FeNiAu2 [P4mm] by GGA-PBEsol → formation energy per atom 0.06 eV per atom
Li2TiCrSe4 [P2/m] by GGA-PBEsol (remark: doubtful: it includes the strain energy of another functional's geometry) → formation energy per atom -1.05 eV per atom
RbKAgP [Ama2] by r²SCAN → effective mass of electrons 0.42 mₑ
TiZrCo$_4$Si$_4$ [Pmmn, orthorhombic], 2 + 2 superlattice by r²SCAN → mean atomic volume 12.9 Å^3/atom